{"compound": "AgPbP", "space_group": "R3m", "method": "GGA-PBEsol", "elastic constant C33 [GPa]": 177.1, "elastic constant C44 [GPa]": 3.29, "ν_VRH": 0.354}
{"compound": "BaMg2P2 (barium magnesium phosphide)", "space_group": "I4/mmm", "method": "GGA-PBEsol", "elastic constant C33 [GPa]": 74.20, "elastic constant C44 [GPa]": 16.38, "ν_VRH": 0.264, "longitudinal sound velocity vl (polycrystalline) [km/s]": 4.895, "transverse sound velocity vt of the polycrystalline aggregate [km/s]": 2.770, "θD^el [K]": 321.2}
{"compound": "La-Ir-Pt compound LaIr3Pt2", "space_group": "P6/mmm", "method": "GGA-PBEsol", "elastic constant C33 [GPa]": 460.9, "elastic constant C44 [GPa]": 111.2, "ν_VRH": 0.307, "longitudinal sound velocity vl (polycrystalline) [km/s]": 4.642, "transverse sound velocity vt of the polycrystalline aggregate [km/s]": 2.449, "θD^el [K]": 312.7}
{"compound": "YMoB4 (yttrium molybdenum boride)", "space_group": "P6/mmm", "method": "GGA-PBEsol", "elastic constant C33 [GPa]": 421.0, "elastic constant C44 [GPa]": 221.4, "directionally averaged bare plasma frequency [eV]": 5.641, "intraband plasma frequency ωp (E ∥ ab) [eV]": 6.120, "bare c-axis plasma frequency ωp,c [eV]": 4.532, "directionally averaged resistivity–mean free path product [10⁻¹⁶ Ω m²]": 10.37}